Calculated properties

At the HSE06 hybrid DFT level, AlGa3N3P (No. 160) (-0.5% equibiaxial strain in (0001)) shows a calculated min. direct gap of 0.905 eV, a strain energy of 0.799 meV/atom and a ⟨σ∥⟩ (tension positive) of -1.702 GPa.

At the r²SCAN+D3(BJ) level, PtSn2S6 (No. 12) (-1.5% equibiaxial strain in (001)) shows a calculated min. direct gap of 1.733 eV.